Formula  Symmetry  Case  Theory  Remark  Substitution energy E<sub>sub</sub> [eV]
rhombohedral Ti<sub>4</sub>C<sub>3</sub>  R-3m  P-on-C substitution (6-fold site), 1 of 12 replaced  PBE  -  -1.36
ZnAl<sub>2</sub>O<sub>4</sub> spinel  Fd-3m  Li-on-Zn substitution, 1 of 4 replaced  PBE+D3  doubtful: it includes the strain energy of another functional's geometry  0.85
triclinic Pt<sub>2</sub>PbO<sub>4</sub>  P-1  Cu-on-Pt substitution (site 3 of 4), 1 of 8 replaced  PET-OMat-S (machine-learned potential)  -  0.05
monoclinic Ga<sub>2</sub>Al<sub>2</sub>As<sub>3</sub>Bi  Pm  P-on-As substitution (site 2 of 3), 1 of 12 replaced  PBE  -  -0.03
tetragonal NbP  I4<sub>1</sub>md  Se-on-P substitution, 1 of 18 replaced  MACE-MPA-0 (machine-learned potential)  -  1.24
trigonal TaNbW<sub>2</sub>C<sub>4</sub>  P3m1  Sb-on-Nb substitution, 1 of 4 replaced  PBEsol  -  6.58
monoclinic Ga<sub>3</sub>AlP<sub>2</sub>Sb<sub>2</sub>  Cm  Te-on-Sb substitution (next to 2 Al and 2 Ga), 1 of 8 replaced  PET-OMAD-S (machine-learned potential)  -  -0.37
monoclinic Hf<sub>5</sub>C<sub>2</sub>N<sub>3</sub>  C2/m  O-on-N substitution (site 2 of 2), 1 of 9 replaced  MACE-MPA-0 (machine-learned potential)  -  -1.63
BiInS<sub>3</sub>  -  Ge-on-In substitution in a sheet, 1 of 7 replaced  PET-OMat-S (machine-learned potential)  -  1.20
rhombohedral BiSbBr<sub>6</sub>  R3  Si-on-Bi substitution, 1 of 4 replaced  LDA  doubtful: it includes the strain energy of another functional's geometry  1.11
cubic NbC  -  Zr-on-Nb substitution, 1 of 16 replaced  PET-OMAD-S (machine-learned potential)  -  -0.86
monoclinic InGa<sub>3</sub>AlSb<sub>5</sub>  Cm  Sn-on-Sb substitution (next to 1 Ga and 3 In), 1 of 15 replaced  PBE  doubtful  0.65
SnBiSbTe4  R3m  Zr substituting for Bi, 1 in 4  LDA  doubtful: it includes the strain energy of another functional's geometry  -1.08
rock-salt HfN  Fm-3m  S-on-N substitution, 1 of 16 replaced  RPBE  doubtful: it includes the strain energy of another functional's geometry  2.77
monoclinic Sn<sub>4</sub>S<sub>7</sub>Se  Pm  Bi-on-Sn substitution (site 4 of 4), 1 of 8 replaced  r2SCAN+rVV10  doubtful: it includes the strain energy of another functional's geometry  1.44
Li2Ga2AlGe  P1  Pb substituting for Ga (site 3 of 4), 1 in 8  PET-OMAD-S (machine-learned potential)  -  0.63